At the PBE level, FeNiB (Amm2) shows a volume per atom of 9 Å^3/atom.